Within PET-OMat-S+D3(BJ) (machine-learned potential), a (11-20)-oriented surface of CdPSbSn [R3m] (6.6 Å slab) is found to have a surface formation energy of 0.6 J/m2. CHfN2Nb2 [Immm] was studied in PET-OMat-S (machine-learned potential), where its minimum optical phonon frequency ω_min at the Γ point (imaginary modes negative) equals 93.37 1/cm. A 2D sheet of SeTeW [P-3m1] (2L) was studied in PBE+D3(BJ), where its ionisation energy equals 5.1 eV. The (11-20) surface of B2NP [R3m] (8.7 Å film) was studied in HSE06, where its calculated lowest direct band-gap energy E_dir equals 1.930 eV. Within SCAN, ScTaAl2Si2 [C2] is found to have a density of states within about 0.4 eV of the Fermi energy of 0.619 states/eV per atom. Within rev-vdW-DF2, a neutral interstitial oxygen atom (O_i) in S2Se2TiZr [P-3m1] (24 atoms per supercell, pure elements as reference) is found to have a defect formation enthalpy ΔH_f of 0.8 eV. Within rSCAN, a (100)-oriented surface of hafnium titanate [I-4m2] (7.8 Å slab) is found to have a conduction band minimum below the vacuum level of 3.9 eV. A (010)-oriented surface of GeHfO4 [P2_1/m] (5.8 Å slab) was studied in GGA-PBEsol, where its surface formation energy equals 0.3 J/m2. Within LDA (VWN), hafnium-site tin (Sn_Hf) in δ-hafnium nitride (25% Sn doping) (remark: doubtful) is found to have a density of states within about 0.4 eV of the Fermi energy of 0.348 states/eV per atom. Within LDA, a (001)-oriented surface of AlN3Sc2 [Cmcm] (8.7 Å slab) is found to have an ionisation energy of 3.9 eV. Within LDA, neutral germanium on the tellurium site (Ge_Te) (next to 3 Ge and 3 Sb) in a sheet of GeSb2SeTe3 (28 atoms per supercell) (remark: doubtful) is found to have a workfunction of 5.3 eV. A neutral gallium vacancy (V_Ga) in AlGaN3Sc [P3m1] (24 atoms per supercell) was studied in HSE06 (remark: doubtful: the step to a band edge, which was taken from another method's bands, may not hold here), where its calculated E_gap (HOMO-LUMO) equals 0.000 eV.